DFT results

Formula; Case; Method; Mean Z* of Ca [e]; Mean Z* of Zr [e]; Mean Z* of Mo [e]; Mean Z* of O [e]
Ca/Mo co-doped tetragonal ZrO2 (P42/nmc) with 6.25% Ca and 6.25% Mo on the cation sites; stress-free, one quasi-random Zr28Ca2Mo2O64 cell; r2SCAN+rVV10; 2.55; 5.46; 5.89; -2.65